compound	space group	case	method	surface energy [J m-2]
LiY2Mg2AlB12	Pmm2	(011) surface	r2SCAN meta-GGA	2.0